Simulation summary

Crystal & System & Theory & Remark & O 1s core-level binding energy (CLBE, from the surface's pre-adsorption vacuum level, aligned to one measured peak) [eV] & O 1s binding energy shift relative to the substrate peak [eV] \\
\hline
dried amorphous SiO2, with strained, exposed Si and 1.4 free OH per nm² & surface O atom (bonded to Si, and to C of the adsorbate; 1.2 Å below the adsorbate-free surface's top heavy atom) beside reacted benzaldehyde (inserted into a surface Si-O bond), coverage 0.69 per nm² & PBEsol ΔSCF on r²SCAN+rVV10 geometries & its lab check passed, but had no case like this; one small patch, and a learned potential made the glass; the surface is metastable, as it has a lower form; other products may be lower & 537.83 & -0.34 \\